r2SCAN meta-GGA predicts that As1 Ge1 Mo1 [No. 8] has a shear modulus of 103 GPa and a Young's modulus E of 251 GPa.